compound & symmetry & case & observed & method & result \\
\hline
GeSi$_2$O$_6$ & C222 & - & - & DFT (PBEsol) & crystal density 2.830 g/cm^3; mean nearest-neighbour (NN) spacing 1.630 Å; cell parameter a 5.143 Å; cell parameter along the b axis 9.049 Å; unit-cell edge length c 5.669 Å; mean bond length between the Ge site and its 4 nearest neighbours 1.731 Å \\
Pb$_4$S$_3$Te & R$\bar{3}$m & - & - & DFT (r2SCAN) & crystal density 7.659 g/cm^3; mean nearest-neighbour (NN) spacing 3.030 Å; cell parameter a 4.323 Å; unit-cell edge length c 42.30 Å; mean bond length between the Pb site and its 6 nearest neighbours 3.058 Å \\
Pt$_3$Co$_4$Fe$_7$ & P4/mmm & - & - & DFT (PBE) & crystal density 11.39 g/cm^3; mean nearest-neighbour (NN) spacing 2.536 Å; cell parameter a 2.783 Å; unit-cell edge length c 22.80 Å; mean bond length between the Pt site and its 14 nearest neighbours 2.846 Å \\
Fe3Pd2 & I4/mmm & - & - & DFT (PBEsol) & crystal density 9.912 g/cm^3; mean nearest-neighbour (NN) spacing 2.487 Å; cell parameter a 2.835 Å; unit-cell edge length c 15.86 Å; mean bond length between the Pd site and its 8 nearest neighbours 2.685 Å \\
CuRh & Pmmn & - & - & DFT (PBE) & crystal density 10.43 g/cm^3; mean nearest-neighbour (NN) spacing 2.635 Å \\
SnC2O6 & C222 & - & - & DFT (PBE) & crystal density 3.588 g/cm^3; mean nearest-neighbour (NN) spacing 1.448 Å; cell parameter a 4.473 Å; cell parameter along the b axis 8.925 Å; unit-cell edge length c 5.535 Å; mean bond length between the C site and its 4 nearest neighbours 1.398 Å \\
NbP & Fm-3m & - & NbP (tetragonal, I41md): density = 6.5 g/cm³ (298 K) & DFT (PBE) & crystal density 6.320 g/cm^3; mean nearest-neighbour (NN) spacing 2.534 Å; cell parameter a 5.068 Å; min. NN distance for Nb 2.534 Å \\
CGe4Si7 & Cm & - & - & DFT (r2SCAN) & crystal density 3.624 g/cm^3; mean nearest-neighbour (NN) spacing 2.235 Å; cell parameter a 14.05 Å; cell parameter along the b axis 3.750 Å; unit-cell edge length c 9.039 Å; lattice angle β of the conventional cell 106.2 ° \\
TiHfPb$_2$O$_6$ & I4/m & - & - & DFT (PBE) & crystal density 9.199 g/cm^3; mean nearest-neighbour (NN) spacing 2.137 Å; cell parameter a 5.710 Å; unit-cell edge length c 8.159 Å; mean bond length between the Hf site and its 6 nearest neighbours 2.089 Å \\
LiSi & Immm & - & LiSi (I41/a): density = 1.852 g/cm³ & DFT (PBEsol) & crystal density 1.594 g/cm^3; mean nearest-neighbour (NN) spacing 2.391 Å; cell parameter a 4.167 Å; cell parameter along the b axis 5.334 Å; unit-cell edge length c 6.566 Å; average Si-site bond length (first coordination sphere) 2.231 Å \\
Hf$_3$SnSe$_8$ & P$\bar{4}$ & - & - & DFT (PBEsol) & crystal density 5.777 g/cm^3; mean nearest-neighbour (NN) spacing 2.511 Å; cell parameter a 5.904 Å; unit-cell edge length c 10.60 Å; mean bond length between the Hf site and its 4 nearest neighbours 2.507 Å \\
NiBr$_2$ & P$\bar{3}$m1 & initial structure: 1T (octahedral) & NiBr2 (trigonal, R-3m): density = 5.098 g/cm³ & rev-vdW-DF2 & crystal density 5.232 g/cm^3; mean nearest-neighbour (NN) spacing 2.533 Å; cell parameter a 3.649 Å; unit-cell edge length c 6.016 Å; min. NN distance for Ni 2.533 Å \\
ZrMoS5 & I4mm & at 6 GPa & - & DFT (PBEsol) & crystal density 3.797 g/cm^3; mean nearest-neighbour (NN) spacing 2.258 Å; shortest S nearest-neighbour distance 2.060 Å; first-shell S bond distance (max.) 2.545 Å; ΔV/V -37.16 % \\
Sb2CoAlO6 & Pmm2 & - & - & rev-vdW-DF2 & crystal density 5.753 g/cm^3; mean nearest-neighbour (NN) spacing 1.906 Å; cell parameter a 3.622 Å; cell parameter along the b axis 7.241 Å; unit-cell edge length c 4.681 Å; mean bond length between the Sb site and its 4 nearest neighbours 2.210 Å \\
GeTaNbO$_6$ & P4$_2$nm & - & - & DFT (PBEsol) & crystal density 6.680 g/cm^3; mean nearest-neighbour (NN) spacing 2.008 Å; cell parameter a 4.814 Å; unit-cell edge length c 9.495 Å; mean bond length between the Ge site and its 6 nearest neighbours 2.236 Å \\
Au$_4$Co$_2$Fe & R$\bar{3}$m & - & - & DFT (PBEsol) & crystal density 15.57 g/cm^3; mean nearest-neighbour (NN) spacing 2.671 Å; cell parameter a 2.771 Å; unit-cell edge length c 46.26 Å; mean bond length between the Au site and its 12 nearest neighbours 2.763 Å \\